12.5 cat% Y-doped polar orthorhombic HfO2 (Pca21) with charge-compensating vacancies on 3.12% of the oxygen sites and dopants sequentially filling neighboring cation layers perpendicular to the c axis, zero stress, Hf28Y4O62 supercell, lowest-energy unconstrained polarization switching path found for 32 formula units by HSE06 on r2SCAN+rVV10 geometries (remark: a more distorted form of the stress-free polar phase is lower) → calculated band gap (at the transition state) 5.3 eV
polar orthorhombic (Pca21) ZrO2 with Sn on 6.25% of the cation sites, (111) film at +2% biaxial strain, one quasi-random Zr30Sn2O64 cell, lowest unconstrained path found for polarization reversal in 32 formula units by HSE06 on r2SCAN+rVV10 geometries (remark: the saddle is unconfirmed) → calculated band gap (at the transition state) 5.6 eV
an antiparallel bilayer of CdI2-type ZnBr2 on PtSe2 in AbC AcB stacking, sites lettered from the bottom, anions in capitals, strained to a common lattice by HSE06 on r2SCAN+rVV10 geometries (remark: not checked against measurements) → calculated band gap 2.0 eV
Hf0.5Zr0.5O2:Ce (Pca2₁, Ce on 6.25% of cation sites), (001) epitaxial film, biaxial strain of +3%, alloy modelled by one Hf15Zr15Ce2O64 SQS, spatially uniform switching via a tetragonal structure by HSE06 on r2SCAN+rVV10 geometries (remark: the tetragonal structure is no minimum here, so the path may pass by others) → calculated band gap (at the transition state) 3.9 eV
t-phase HfO2 (P42/nmc) with 18.8% Tb (cation-site basis) and 4.69% compensating O vacancies (O-site basis), fully relaxed Hf26Tb6O61 supercell, one special quasi-random structure by DFT-LDA (remark: not checked against measurements; the tetragonal cell is distorted, and is tetragonal only on average; nearer to cubic than to tetragonal; 4f levels left out) → calculated band gap (counting any defect levels) 4.0 eV
Pca2₁ HfO2 with 6.25% La on cation sites, compensated by vacancies on 1.56% of O sites, film orientation (111), biaxial strain -3%, one Hf30La2O63 SQS, switching path: uniform, via Pbcm, oxygen through the cation planes by HSE06 on r2SCAN+rVV10 geometries → calculated band gap (at the transition state) 4.8 eV
a bilayer of BiTeI (Te-Bi-I from the bottom) in AbC BaC stacking, sites lettered from the bottom, anions in capitals by HSE06 on r2SCAN+rVV10 geometries (remark: not checked against measurements) → calculated band gap 1.7 eV
polar orthorhombic (Pca21) ZrO2 with Ca on 6.25% of the cation sites and compensating vacancies on 3.12% of the O sites, (001) film at 0% biaxial strain, one quasi-random Zr30Ca2O62 cell by r²SCAN (remark: not checked against measurements; the polar phase is strongly distorted) → calculated band gap (counting any defect levels) 4.2 eV
Pca2₁ Hf0.5Zr0.5O2 with 6.25% Ba on cation sites, compensated by vacancies on 3.12% of O sites, (111) film under 0% biaxial strain, one quasirandom Hf15Zr15Ba2O62 supercell, lowest of the unconstrained polarization-reversal paths found, 32 f.u. reversed by HSE06 on r2SCAN+rVV10 geometries → calculated band gap (at the transition state) 5.4 eV
calcium- and hafnium-codoped wurtzite AlN, with 16.7% and 16.7% of cation sites occupied, respectively, (0001) film under +3% biaxial strain, one quasirandom Al32Ca8Hf8N48 supercell, lowest of the unconstrained polarization-reversal paths found, 48 f.u. reversed by HSE06 on r2SCAN+rVV10 geometries → calculated band gap (at the transition state) 3.2 eV
polar orthorhombic (Pca21) ZrO2 with Ti on 12.5% of the cation sites, (111) film at 0% biaxial strain, one quasi-random Zr28Ti4O64 cell, uniform polarization reversal with the polar and spacer layers swapping roles by HSE06 on r2SCAN+rVV10 geometries → calculated band gap (at the transition state) 4.8 eV
Pca2₁ ZrO2 with 3.12% Zn on cation sites, compensated by vacancies on 1.56% of O sites, epitaxially strained to the (001) plane of the polar phase at -2% biaxial strain, in its own lowest-energy orientation, single Zr31ZnO63 SQS by DFT-LDA (remark: not checked against measurements) → calculated band gap (counting any defect levels) 3.5 eV
Janus MoSSe homobilayer with atomic sequence Se-Mo-S-S-Mo-Se and stacking sequence AbA BcB from bottom to top, 8 GPa pressure applied perpendicular to the layers, first letter is the lowest site, anion sites in capitals by rev-vdW-DF2 (remark: not checked against measurements) → calculated band gap 0.3 eV
tetragonal polymorph of ZrO2 (P42/nmc) with 3.12% of its cation sites taken by Zn and 3.12% by W, fully relaxed Zr30ZnWO64 supercell, one special quasi-random structure by HSE06 on r2SCAN+rVV10 geometries (remark: not checked against measurements) → calculated band gap (counting any defect levels) 4.5 eV
antipolar orthorhombic (Pbca) Hf0.5Zr0.5O2 with Ga on 12.5% of the cation sites and compensating vacancies on 3.12% of the O sites, clamped to the polar phase's (001) plane at -2% biaxial strain, in its own lowest orientation, one quasi-random Hf14Zr14Ga4O62 cell by GGA-PBEsol (remark: not checked against measurements) → calculated band gap (counting any defect levels) 3.8 eV
bilayer of HfSSe (Se-Hf-S from the bottom) on HfSSe (S-Hf-Se from the bottom) in AbC AbC stacking, atomic planes listed from the bottom, A/B/C for anions and a/b/c for cations by optB86b-vdW (remark: not checked against measurements) → calculated band gap 0.6 eV
Ge/Ce co-substituted Hf0.5Zr0.5O2 (monoclinic, P21/c) with cation fractions of 3.12% and 3.12%, respectively, fully relaxed Hf15Zr15GeCeO64 supercell, one special quasi-random structure by HSE (remark: not checked against measurements) → calculated band gap (counting any defect levels) 4.2 eV
Sr/Nb co-substituted ZrO2 (monoclinic, P21/c) with cation fractions of 6.25% and 12.5%, respectively, fully relaxed Zr26Nb4Sr2O64 supercell, one special quasi-random structure by HSE06 on r2SCAN+rVV10 geometries (remark: not checked against measurements) → calculated band gap (counting any defect levels) 4.6 eV
monoclinic (P21/c) ZrO2 with Ca on 3.12% of the cation sites and Nb on 6.25% of the cation sites, stress-free, one quasi-random Zr29Nb2CaO64 cell by HSE06 on r2SCAN+rVV10 geometries (remark: not checked against measurements) → calculated band gap (counting any defect levels) 4.6 eV
La/W co-substituted ZrO2 (monoclinic, P21/c) with cation fractions of 12.5% and 6.25%, respectively, fully relaxed Zr26La4W2O64 supercell, one special quasi-random structure by HSE06 on r2SCAN+rVV10 geometries (remark: not checked against measurements; the monoclinic phase is strongly distorted) → calculated band gap (counting any defect levels) 4.2 eV
antipolar orthorhombic Pbca Hf0.5Zr0.5O2 with cation fractions of 6.25% aluminum and 6.25% tantalum, epitaxially strained to the (001) plane of the polar phase at +2% biaxial strain, in its own lowest-energy orientation, single Hf14Zr14Al2Ta2O64 SQS by HSE06 on r2SCAN+rVV10 geometries (remark: not checked against measurements) → calculated band gap (counting any defect levels) 5.2 eV
perovskite SrTiO3 with 4 Ca for Sr and 4 Zr for Ti in 8 formula units, one quasi-random cell, stress-free, space group P1 by r2SCAN+rVV10 (remark: not checked against measurements) → calculated band gap 3.1 eV
antipolar HfO2 (orthorhombic, Pbca, No. 61) with site occupancies of 6.25% Al (cation) and 3.12% H (anion), fully relaxed Hf30Al2O62H2 supercell, one special quasi-random structure by HSE06 on r2SCAN+rVV10 geometries (remark: not checked against measurements) → calculated band gap (counting any defect levels) 5.8 eV
bilayer of SnSSe (S-Sn-Se from the bottom) on SnSSe (Se-Sn-S from the bottom) in AcB AcB stacking, atomic planes listed from the bottom, A/B/C for anions and a/b/c for cations by optB86b-vdW (remark: not checked against measurements) → calculated band gap 0.8 eV